With rVV10, we obtain for the point defect Bi_Sn in ZrSnSe4 (P2_1/m) (1 in 6) a computed gap between filled and empty levels of 0.000 eV.
With r2SCAN, we obtain for the neutral point defect Co_Ge in LaCoIrGe2 (I-4m2) (25-atom cell, from the pure elements) (remark: doubtful) a defect formation energy of 1.55 eV.
Calculations on the point defect Sn_Ti (14-fold site) in Ti6In2N (P4/mmm) (4.17% Sn) with r²SCAN+SOC yield a density of states within about 0.4 eV of the Fermi level of 1.100 states/eV per atom.
With HISS, we obtain for the point defect Sb_P (4-fold site) in Sr2Cu4GeP3 (P-4m2) (1 in 12) a density of states within about 0.4 eV of the Fermi level of 0.227 states/eV per atom.
With DD-RSH-CAM, we obtain for alpha-Ga2O3 (R-3c) a computed widest gap near the Fermi level of 6.126 eV and a computed gap between filled and empty levels of 6.126 eV. In the lab, it shows a band gap of 5.1 eV (α, corundum).
Calculations on the point defect Cl_S (site 2 of 2) in Na3BS3 (C2/c) (1 in 12) with LDA yield a net spin moment of the cell of 1 μB and a largest spin moment on one atom of 0.645 μB.
With PBEsol, we obtain for the (001) surface of Zr2TiRh3 (Immm) (21.9 Å film) a density of states within about 0.2 eV of the Fermi level of 0.540 states/eV per atom.
With r2SCAN, we obtain for the neutral point defect V_Ti (15-fold site) in Ti3Ni2Si3 (Cmcm) (48-atom cell, from the pure elements) a defect formation energy of 3.59 eV.